Simulation summary

compound; space group; system; theory; result
Ag3LiNa2C6; R32; +2.25% uniaxial strain parallel to [11-20]; PBEsol; "lowest Γ-point phonon frequency excluding acoustic modes (imaginary reported as negative) 33.75 cm^-1; mean electronic dielectric constant ε∞ 3.825; n_avg (long-wavelength limit, mean over directions) 1.956"
VScO4; P2/c; at p = 3 GPa; r2SCAN; "lowest Γ-point phonon frequency excluding acoustic modes (imaginary reported as negative) 104.6 cm^-1; mean electronic dielectric constant ε∞ 6.071; n_avg (long-wavelength limit, mean over directions) 2.464"
Li2GeMoN4; I-4; (001) plane strained biaxially by +1%; HSE06; lowest Γ-point phonon frequency excluding acoustic modes (imaginary reported as negative) 249.9 cm^-1
BC8 Si; -; at p = 6 GPa; PET-OMAD-S (machine-learned potential); lowest Γ-point phonon frequency excluding acoustic modes (imaginary reported as negative) 34.62 cm^-1
Sr2Ge4Sb3As; Cm; in the Sr2Sn4Sb3As lattice; PET-OMAD-S (machine-learned potential); lowest Γ-point phonon frequency excluding acoustic modes (imaginary reported as negative) 31.60 cm^-1
WZr2Ge2Si4; C222; -; PBEsol; "lowest Γ-point phonon frequency excluding acoustic modes (imaginary reported as negative) 105.0 cm^-1; λe-ph 0.253; mean free path of electrons at 300 K 13.17 nm"
Ag4BaAs2; R-3m; -; HSE06; lowest Γ-point phonon frequency excluding acoustic modes (imaginary reported as negative) 38.13 cm^-1
PtRh2Cu; I4/mmm; -; MACE-MPA-0 (machine-learned potential); lowest Γ-point phonon frequency excluding acoustic modes (imaginary reported as negative) 126.0 cm^-1
BeZn5Se6; P3m1; -; PBEsol; "lowest Γ-point phonon frequency excluding acoustic modes (imaginary reported as negative) 33.64 cm^-1; mean electronic dielectric constant ε∞ 7.016; orientation-averaged phonon thermal conductivity at 300 K 13.78 W/m·K; in-plane (⊥ c) lattice thermal conductivity at 300 K 15.04 W/m·K; lattice thermal conductivity (κxx + κyy + κzz)/3 at 300 K with one isotope per element 14.44 W/m·K; n_avg (long-wavelength limit, mean over directions) 2.649"
HfLi2I6; P-31m; -; PET-OMAD-S+D3(BJ) (machine-learned potential); lowest Γ-point phonon frequency excluding acoustic modes (imaginary reported as negative) 45.55 cm^-1
V2TaSiC4; P3m1; (10-10) plane strained biaxially by -1%; r2SCAN; lowest Γ-point phonon frequency excluding acoustic modes (imaginary reported as negative) 78.76 cm^-1
MgBa2H6; P-3m1; -; r2SCAN; "lowest Γ-point phonon frequency excluding acoustic modes (imaginary reported as negative) 97.43 cm^-1; mean electronic dielectric constant ε∞ 4.420; n_avg (long-wavelength limit, mean over directions) 2.102; birefringence Δn (ne − no) 0.019"
hcp Ru; -; -1% uniaxial strain parallel to [1-100]; PET-MAD-S 1.6 (machine-learned potential); lowest Γ-point phonon frequency excluding acoustic modes (imaginary reported as negative) 188.9 cm^-1
ZnPt4Ag3; I4/mmm; in the Mg3Pt4Zn lattice; PBEsol; lowest Γ-point phonon frequency excluding acoustic modes (imaginary reported as negative) 83.55 cm^-1
GaAs; P42/mnm; (001) plane strained biaxially by +3.6%; Tersoff (force field); lowest Γ-point phonon frequency excluding acoustic modes (imaginary reported as negative) 35.54 cm^-1
cubic CaRbCl3; -; -; HSE06; lowest Γ-point phonon frequency excluding acoustic modes (imaginary reported as negative) 11.00 cm^-1
CuZr6P2; P-62m; -; PBEsol; "lowest Γ-point phonon frequency excluding acoustic modes (imaginary reported as negative) 117.0 cm^-1; phonon-induced electrical resistivity parallel to the basal plane at 300 K 97.41 μΩ-cm; c-axis resistivity due to electron-phonon scattering at 300 K 42.14 μΩ-cm; λe-ph 0.582; mean free path of electrons at 300 K 2.319 nm"
Co3PdN; Pm-3m; -; BEEF-vdW; lowest Γ-point phonon frequency excluding acoustic modes (imaginary reported as negative) 108.6 cm^-1
VGeO4; I-4; -2% uniaxial strain along [001]; r2SCAN; lowest Γ-point phonon frequency excluding acoustic modes (imaginary reported as negative) 134.0 cm^-1
GaO; Immm; -; PBEsol; "lowest Γ-point phonon frequency excluding acoustic modes (imaginary reported as negative) 150.8 cm^-1; orientation-averaged phonon thermal conductivity at 300 K 15.94 W/m·K; lattice thermal conductivity (κxx + κyy + κzz)/3 at 300 K with one isotope per element 16.05 W/m·K"
SnSi4C5; I-4m2; -; PET-MAD-S 1.6+D3(BJ) (machine-learned potential); "lowest Γ-point phonon frequency excluding acoustic modes (imaginary reported as negative) 140.8 cm^-1; orientation-averaged phonon thermal conductivity at 300 K 165.9 W/m·K; in-plane (⊥ c) lattice thermal conductivity at 300 K 209.1 W/m·K; lattice thermal conductivity (κxx + κyy + κzz)/3 at 300 K with one isotope per element 206.0 W/m·K"
InCaO2Cl; C2/m; -; r2SCAN; lowest Γ-point phonon frequency excluding acoustic modes (imaginary reported as negative) 80.77 cm^-1
ZrCu2Te3; C2/m; at p = 4 GPa; MACE-MPA-0 (machine-learned potential); lowest Γ-point phonon frequency excluding acoustic modes (imaginary reported as negative) 41.87 cm^-1
Zn6CdSe7; R3m; -; PET-OMAD-S (machine-learned potential); "lowest Γ-point phonon frequency excluding acoustic modes (imaginary reported as negative) 25.81 cm^-1; orientation-averaged phonon thermal conductivity at 300 K 7.426 W/m·K; in-plane (⊥ c) lattice thermal conductivity at 300 K 7.849 W/m·K; lattice thermal conductivity parallel to c (300 K) 6.579 W/m·K; lattice thermal conductivity (κxx + κyy + κzz)/3 at 300 K with one isotope per element 7.662 W/m·K"
InAsO4; I-4; -; SevenNet-0 (machine-learned potential); lowest Γ-point phonon frequency excluding acoustic modes (imaginary reported as negative) 104.1 cm^-1
Cr2CSn; P63/mmc; -; SevenNet-0 (machine-learned potential); lowest Γ-point phonon frequency excluding acoustic modes (imaginary reported as negative) 59.29 cm^-1
Al3InAs2Sb2; R3m; -; PBEsol; lowest Γ-point phonon frequency excluding acoustic modes (imaginary reported as negative) 37.49 cm^-1
Sc3As2; R-3m; -; HSE06; lowest Γ-point phonon frequency excluding acoustic modes (imaginary reported as negative) -34.80 cm^-1
Pd3NiRu4P4; P-43m; -; PBEsol; lowest Γ-point phonon frequency excluding acoustic modes (imaginary reported as negative) 92.93 cm^-1
Zr2B; R3m; -; PBEsol; lowest Γ-point phonon frequency excluding acoustic modes (imaginary reported as negative) 33.98 cm^-1
PdIrTa6; I4/mmm; -; PBEsol; lowest Γ-point phonon frequency excluding acoustic modes (imaginary reported as negative) 26.37 cm^-1
BaBO3; P1; -; r2SCAN; "lowest Γ-point phonon frequency excluding acoustic modes (imaginary reported as negative) 50.94 cm^-1; mean electronic dielectric constant ε∞ 2.791; n_avg (long-wavelength limit, mean over directions) 1.671"